DFT results

ZrCu<sub>4</sub>Al<sub>8</sub> (#139)
functional: DFT-PBEsol
remark: without LO-TO splitting
top optical phonon: 416 cm⁻¹

NbCu2Co (P4/mmm)
functional: DFT (r2SCAN)
remark: without LO-TO splitting
top optical phonon: 247 cm⁻¹

C<sub>2</sub>H<sub>4</sub>P<sub>4</sub> (#9)
functional: HSE06+D3
remark: without LO-TO splitting
top optical phonon: 3131 cm⁻¹

PtCuO<sub>2</sub> (#166)
functional: DFT-PBEsol
remark: without LO-TO splitting
top optical phonon: 613 cm⁻¹